Compound; Case; Theory; Remark; Initial-state oxygen 1s core-electron binding energy minus its mean value in the film without defects [eV]; ΔEB(O 1s, initial state) with respect to the same site in the defect-free cell [eV]
non-crystalline InGaZnO₄; "O atom (bonded to 3 Ga; 3.65 Å from the defect) at interstitial H (charge +1; as a hydroxyl; nearest metals Ga at 2.4 Å, Ga at 2.6 Å, In at 2.7 Å, In at 2.8 Å and In at 2.8 Å)"; r²SCAN; "not checked against measurements; a learned potential made the glass; without the cell's charged background, about 0.2 eV higher per unit of positive charge; with the core hole its sign may differ"; 0.32; 0.28